Computed values

Calculations on a substitutional technetium impurity at the gallium site in zinc blende gallium(III) phosphide (N↑ − N↓ equivalent to 0 μB at q = 0 and 1 μB at q = -1) with DD-r2SCAN yield an acceptor ionization energy (0/-) of 1.73 eV and a (0/-) acceptor level below the conduction band of 0.63 eV.
With ωB97X-D3(BJ), we obtain for the reactant complex of the gas-phase reaction Hf(CH3O)(MeCp)2(CH3) + SiH3NHSiH3 → Hf(N(SiH3)2)(CH3O)(MeCp)2 + CH4 (singlet; second reactant: a molecular model of an imide bridge; surface modeled: silicon nitride) a Hf–C distance (bond broken in the reaction) of 2.27 Å, a Hf–C Mayer BO (bond cleaved in the reaction) of 1.10, a H–N distance (bond broken in the reaction) of 1.02 Å, a H–N Mayer BO (bond cleaved in the reaction) of 0.81, a hafnium–nitrogen distance for the bond that the reaction forms of 4.11 Å and a MBO of the Hf–N bond that forms in the reaction of 0.05.